Calculated properties

Calculations on Cu substitutional at the Mo site of freestanding single-layer 2H-MoSe2 with dielectric-dependent range-separated hybrid r2SCAN (remark: a charge is only barely stable) yield an equilibrium charge state at midgap of 0.00 e, a highest thermodynamically stable charge state of 1 e and a lower limit of the stable charge-state range of -2 e.

With r2SCAN+rVV10//rev-vdW-DF2, we obtain for the reaction CCHCHC(C)CCHO* → CCHCHC(C)C* + HCO* on Ru(0001) (remark: the same calculation in rev-vdW-DF2 missed its lab check) an activation barrier relative to the adsorbed reactant of 0.79 eV.

Calculations on wurtzite Zn0.67Mg0.33O in which Na replaces 4.17% of the cations and 2.08% of the O sites are left vacant for charge compensation (zero stress, single Zn30Mg16Na2O47 SQS, homogeneous polarization switching via the nonpolar h-BN-like phase) with HSE06 on r2SCAN+rVV10 geometries (remark: not checked against measurements) yield an energy barrier for polarization reversal of 57.3 meV per formula unit.

Calculations on an O atom (bonded to 2 In and 1 Zn; 3.64 Å from the defect) at an O vacancy holding one H (charge +1; as H on metal; the missing O was bonded to 2 In and 1 Zn; nearest metals In at 1.9 Å, In at 2.2 Å, Zn at 3.0 Å, Ga at 3.2 Å and In at 3.7 Å) in In-Ga-Zn oxide (amorphous, 3:1:1 metal atomic ratio) with HSE06 on r2SCAN geometries (remark: such values missed their lab check; a learned potential made the glass; includes a lasting rearrangement of the glass) yield an oxygen-17 quadrupolar coupling C_Q of 4.75 MHz.

With ωB97M-V//ωB97X-D3(BJ), we obtain for gaseous PMe2(NHMe) (name: dimethyl(methylamino)phosphine) an energy change of the cation on relaxation from the neutral geometry of -1.22 eV.

Calculations on the reaction C2H5* + H2 → C2H6 + H* at a full inhibitor layer of iodoethane (bound by EtI + H* → C2H5* + HI; 4.5 per nm²) on amorphous Al2O3 with 7.2 OH per nm² (1.11 nm² cell, gas at 10 Pa) with transition-state theory on ωB97M-V//r2SCAN+rVV10 (remark: r2SCAN+rVV10 missed its lab check on layers' densities and losses; one patch of a glass that a learned potential made; the slab has a lower form; with estimated vibrations) yield a log10 of the surface reaction rate constant relative to the adsorbed state, k in s⁻¹, T = 250 °C of -27.9.

With r2SCAN on HSE06 geometries, we obtain for Zr on Hf's site in monoclinic HfO2 [P21/c] (charge -1, spin 1/2, about C1 symmetry, nucleus: Hf with 7 O at 2.07 to 2.25 Å, 3.32 Å from the atom with the most spin) (remark: hardly checked against measurements for such a metal; the orbital term is left out, and may be large; the isotropic part lacks core polarization) a ¹⁷⁷Hf Fermi contact hyperfine interaction of -17.4 MHz and a dipolar ¹⁷⁷Hf hyperfine coupling constant T (A∥ = a_iso + 2T) of 2.70 MHz.

Calculations on the nearest metal to an H on metal at an O vacancy holding one H (charge -1; with two electrons trapped on metals) in In-Ga-Zn oxide (amorphous, 5:1:6 metal atomic ratio) with LAK ΔSCF on r2SCAN geometries (remark: not checked against measurements; a learned potential made the glass; most sites may ionize in a larger cell; some sites aren't minima in HSE06; some sites include a lasting rearrangement of the glass; most sites are probably less stable than at charge +1) yield a Ga 2p binding energy shift scatter (1σ, 4 sites where the selected atom is Ga) of 0.31 eV.

With transition-state theory on r2SCAN+rVV10, we obtain for the reaction O-H* + Hf(NMe2)4 → O-Hf(NMe2)3* + HNMe2 (Hf(NMe2)4 = tetrakis(dimethylamido)hafnium) at a full inhibitor layer of acetylacetone (enol) (bound by Hacac + OH* → C5H7O2* + H2O; 2.8 per nm²) on OH-covered wurtzite CoO(0001) (5.7 bridging OH/nm²) as a model for the native oxide on Co (surface cell area 1.40 nm², p = 10 Pa) (remark: not checked against measurements; from a constrained structure, not a true saddle; the true top may be higher; with estimated vibrations) a log10 of the site-normalized net reaction rate in s⁻¹ at 150 °C, with competing channels neglected of -15.8, a log10 of the site-normalized net reaction rate in s⁻¹ at 250 °C, with competing channels neglected of -13.9 and a log10 of the site-normalized net reaction rate in s⁻¹ at 350 °C, with competing channels neglected of -12.5.

Calculations on an inhibitor layer of aniline (bound by aniline → C6H6N* + ½ H2) on clean (110) surface of NiAl (1.1 molecules per nm² in a 0.92 nm² surface cell) with r2SCAN+rVV10 yield a fraction of surface area covered by the molecules' vdW spheres of 0.37, a widest opening diameter of 5.4 angstrom and a mean thickness of the molecular layer, from the surface to each molecule's top atom of 4.9 angstrom.

With r2SCAN meta-GGA, we obtain for cubic magnesium monoxide [No. 225] (pure shear stress on the (111) plane in the [1-10] direction) (remark: not checked against measurements; approximate; only a few wavevectors were tested) a true stress at the onset of the first instability (soft phonon mode) of 16.1 GPa and an engineering shear strain γ at first instability of 16.0 %.

Calculations on the gas-phase dissociative electron attachment e⁻ + SnMeBr → SnBr + CH3⁻ with B2GP-PLYP-D3(BJ)//ωB97X-D3(BJ) (remark: not checked against measurements) yield a thermochemical reaction threshold ΔE(0 K) of 2.34 eV.

Calculations on the gas-phase reaction Pt(CO)2 → Pt(CO) + CO with ωB97M(2)//PBE0-D3(BJ) (remark: not checked against measurements) yield a bond dissociation enthalpy at 298 K of 203.1 kJ mol⁻¹.

With HSE06 on r2SCAN geometries, we obtain for an In atom (bonded to 5 O; 3.31 Å from the defect) at an O vacancy holding one H (charge -1; as H on metal; the missing O was bonded to 1 Ga and 2 Zn; nearest metals Zn at 1.9 Å, Ga at 2.0 Å, Zn at 2.1 Å, Ga at 2.6 Å and Zn at 2.9 Å) in amorphous InGaZnO4 (remark: such values missed their lab check, which had only other elements; a learned potential made the glass; metals trap two of the electrons, and in HSE06 such forms are almost never as stable as charge +1; includes a lasting rearrangement of the glass) an indium-115 quadrupolar coupling C_Q of -143 MHz.

With ωB97M-V//ωB97X-D3(BJ) (ωB97X-V for some structures), we obtain for an intermediate of the gas-phase ligand exchange WOCl4 + Al(N(CH3)2)3 → WO(N(CH3)2)Cl3 + Al(N(CH3)2)2Cl (S = 0, new bonds formed and old bonds not yet broken) (remark: not checked against measurements) a 298 K enthalpy referenced to the isolated reactants of -151.1 kJ mol⁻¹.

With scalar-relativistic MP2, we obtain for the isolated neutral Tc–Ba diatomic system (energies in the center-of-mass system, classical scattering by the repulsive branch of the lowest state identified) (remark: not checked against measurements; less sure, as one determinant describes the pair poorly; far from CCSD(T), as second order isn't enough) a transport cross section at 100 eV of 5.33 Å², a transport cross section at 300 eV of 3.51 Å², a transport cross section at 1000 eV of 1.97 Å² and a transport cross section at 3000 eV of 1.07 Å².

Calculations on one Ca atom on free-standing pristine monolayer 1H-MoTe2 (where it lands) with r2SCAN+rVV10 yield a net Bader charge of Ca of 1.14 e, a Hirshfeld spin population of Ca, N↑ − N↓ of 0.47 μ_B, a N↑ − N↓ of 2 μ_B and a minimum Ca–Te distance of 3.02 angstrom.

With DFT-LDA, we obtain for the layered Ruddlesden-Popper perovskite Ba3Zr2O7 ((001) film at +2% biaxial strain, space group Cmcm, the ideal Ruddlesden-Popper cell's axes a ≤ b) (remark: the same calculation in r2SCAN+rVV10 missed its lab check; its symmetry isn't settled; r2SCAN+rVV10 missed a lab check of how strain shifts anatase's soft mode) a soft-mode wavenumber along a of 52 cm⁻¹, a soft-mode frequency along the b axis of 52 cm⁻¹, a soft-mode frequency along the c axis of 126 cm⁻¹, a Δε_soft/ε_ion along a of 0.71, a soft-mode share of the b-axis lattice permittivity of 0.71 and a soft-mode dielectric strength normalised to the sum over all polar phonons (E ∥ c) of 0.14.

Calculations on the reaction 2 SiC4H11O3* → SiC4H10O3* + C4H10 + SiH2O3* at a full inhibitor layer of butyltrihydroxysilane (bound by Si(nBu)(OH)3 → SiC4H11O3* + ½ H2; 5.4 per nm²) on clean tungsten (110) surface (1.48 nm² surface unit cell) with transition-state theory on rev-vdW-DF2//r2SCAN+rVV10 (remark: r2SCAN+rVV10 missed its lab check on layers' densities and losses; other bonds change too; the products may lie far above their lowest places) yield a base-10 logarithm of the reverse rate coefficient in s⁻¹ at 250 °C of -10.4.

With HSE06-D3(BJ)//r2SCAN+rVV10 with a CCSD(T) cluster correction, we obtain for the reaction SiH3Cl(g) → SiH3* + Cl* (dissociative adsorption) at two bonded surface atoms (bare Si and bare Si) on otherwise H-terminated Si(110) (surface cell area 1.25 nm²) (remark: r2SCAN+rVV10 missed its lab check on barriers) an activation barrier from the adsorbed state of 0.21 eV, a transition state energy with respect to the isolated reactants of -0.19 eV, a backward reaction barrier of 2.25 eV and a max(Ej − Ei) over all states i and later states j of the reaction path of 0.21 eV.

Calculations on hexagonal Nb3Se4 [No. 176] (r2SCAN-optimized geometry) with LAK + Boltzmann transport with a constant mean free path (remark: the same calculation in r2SCAN missed its lab check; the mean Hall coefficient's sign depends on the scattering that is assumed; so anisotropic that a polycrystal's value can lie far from the mean) yield an initial slope dρ_H/dB of the ordinary Hall resistivity for B ∥ a at 295 K (negative if electron-like) of 0.632 ×10⁻¹⁰ m³/C, a weak-field ordinary Hall constant at 295 K for a c-axis field (positive if hole-like) of -32.5 ×10⁻¹⁰ m³/C and a 295 K ordinary Hall coeff. (low field, avg. over directions, − for electrons, + for holes) of -10.4 ×10⁻¹⁰ m³/C.

Calculations on the isolated neutral B–Cu diatomic system (spin treatment: unrestricted, state: lowest found) with scalar-relativistic r2SCAN yield a ⟨S^2⟩ at 1.4 Å separation of 2.02, a ⟨S^2⟩ at 1.5 Å separation of 0.00 and a ⟨S^2⟩ at 1.6 Å separation of 0.00.

Calculations on dissociation of adsorbed TiHBr3 into TiBr3* and H* on Al-terminated Al3Ti(110) with rev-vdW-DF2 yield a Ti-H bond length in the transition state (breaking bond) of 2.89 angstrom, a ν‡ (magnitude of the imaginary frequency, fixed slab) of 545 cm⁻¹, a q_ads(TS), net Bader charge of -1.69 e and a ΔE_ZPE‡ for the forward reaction of -0.09 eV.

Calculations on an O atom (neighbours Ga at 1.82 Å (which has 4 O), Zn at 2.04 Å (3 O), In at 2.10 Å (5 O); 2.38 Å from the defect) at an O vacancy (charge +2; the missing O was bonded to 2 In, 1 Ga and 1 Zn; nearest metals Zn at 1.8 Å, Ga at 2.5 Å, In at 2.6 Å, In at 2.7 Å and Zn at 3.5 Å) in In-Ga-Zn oxide (amorphous, 4:2:3 metal atomic ratio) with HSE06 on r2SCAN geometries (remark: such values missed their lab check; a learned potential made the glass; the structure isn't a minimum in HSE06) yield an oxygen-17 quadrupolar coupling C_Q of 4.68 MHz and a ηQ of 0.16.